DFT results

- a-Se₃₅Si₂₅Te₄₀: r2SCAN with HSE06's shift (remark: a learned potential made the glass) refractive index at 1550 nm 2.616
- amorphous Sb32Si7Te61: r2SCAN with HSE06's shift (remark: a learned potential made the glass; this method failed a lab check: Tauc gap, between like materials) theoretical Tauc gap energy E_T 0.794 eV
- a-Si₀.₅₆B₀.₃₄P₀.₁O₁.₈₈: r2SCAN (remark: a learned potential made the glass) static dielectric constant ε_0 3.61
- a-Si₀.₅K₀.₃P₀.₁₄Na₀.₀₆O₁.₅₃: r2SCAN+rVV10 (remark: a learned potential made the glass) density 2.327 g cm⁻³, tensile modulus 38.5 GPa, avg. CN of cations 4.80, average bond length 2.147 Å, ΔE_f -2.73 eV atom⁻¹
- a-Ge₁₀Sb₂₅Se₅₅Te₁₀: r2SCAN with HSE06's shift (remark: a learned potential made the glass) refractive index at 1550 nm 3.069
- a-LaOxNy (O:N = 80:20): r2SCAN with HSE06's shift (remark: a learned potential made the glass) theoretical Tauc gap energy E_T 3.05 eV, refractive index at 633 nm 2.264
- amorphous H50C27Si17O6 at 2.084 g/cm³: r2SCAN+rVV10 (remark: a learned potential made the glass) tensile modulus 106 GPa, average bond length 1.790 Å, ΔE_f -0.322 eV atom⁻¹, hydrostatic pressure P 8.7 GPa
- a-Hf₀.₅₃Pb₀.₂₄Zn₀.₂₃O₁.₅₃: r2SCAN (remark: a learned potential made the glass) static dielectric constant ε_0 20.7
- Ca₆₈Cu₁₂Ti₂₀ amorphous alloy: r2SCAN (remark: a learned potential made the glass) density 2.172 g cm⁻³, average coordination number Z 11.9, average bond length 3.576 Å, ΔE_f 0.134 eV atom⁻¹
- a-As₂₀Ge₁₄Se₆₆: r2SCAN (remark: a learned potential made the glass) static dielectric constant ε_0 9.06
- amorphous La91Hf9 oxynitride with 10% N: r2SCAN (remark: a learned potential made the glass) static dielectric constant ε_0 25.6
- a-As₆Ga₉Se₄₉Si₃₆: r2SCAN with HSE06's shift (remark: a learned potential made the glass; this method failed a lab check: Tauc gap, between like materials) theoretical Tauc gap energy E_T 1.94 eV